Within transition-state theory on HSE06-D3(BJ)//r²SCAN+rVV10, the reaction SiH3CH3(g) → SiH2CH3* + H* (dissociative adsorption; SiH2CH3 goes to the Si rest atom and H to the Si adatom) at an adatom and the nearest rest atom (bare Si and bare Si) on clean Si(111)-2x2, adatom model (in-plane supercell area 1.54 nm²) (remark: r2SCAN+rVV10 missed its lab check on barriers) is found to have a base-10 logarithm of the per-site rate (s⁻¹, per free site) of barrier crossing from the gas at 1 Torr and 400 °C of -0.3, a base-10 logarithm of the per-site rate (s⁻¹, per free site) of barrier crossing from the gas at 1 Torr and 600 °C of 0.4, a base-10 logarithm of the per-site rate (s⁻¹, per free site) of barrier crossing from the gas at 1 Torr and 800 °C of 0.8, a base-10 logarithm of the per-site rate (s⁻¹, per free site) of barrier crossing from the gas at 1 Torr and 1000 °C of 1.2, a common logarithm of the rate constant in s⁻¹ for the adsorbed reactant to cross the barrier at 400 °C of 6.3 and a common logarithm of the rate constant in s⁻¹ for the adsorbed reactant to cross the barrier at 600 °C of 7.5. Within transition-state theory on r²SCAN+rVV10, the etch step (*O)2SiF2 + HBr(g) → (*O)SiBrF2 + *OH (HBr breaking the Si-O back bond; once the site has reacted with 1 HF) on amorphous SiO2 with a surface OH density of 4.1 nm⁻² (Si site, starting coordination 2 F (1.57, 1.58 Å) + 2 O (1.60, 1.61 Å), rupture of the 1.61 Å bond, lateral cell area 1.45 nm²) (remark: this method missed its lab check on barriers; one patch of a glass that a learned potential made; one site of one small amorphous model; the surface is metastable, as it has a lower form) is found to have a log10 reaction rate (s⁻¹ per free site, from gas, 1 Torr, 25 °C) of -13.4, a log10 reaction rate (s⁻¹ per free site, from gas, 1 Torr, 250 °C) of -6.8, a log10 reaction rate (s⁻¹ per free site, from gas, 1 Torr, 600 °C) of -3.2, a log10 of the rate constant in s⁻¹ for passage from the adsorbed state through the TS at 25 °C of -9.7, a log10 of the rate constant in s⁻¹ for passage from the adsorbed state through the TS at 250 °C of -0.5 and a log10 of the rate constant in s⁻¹ for passage from the adsorbed state through the TS at 600 °C of 4.4.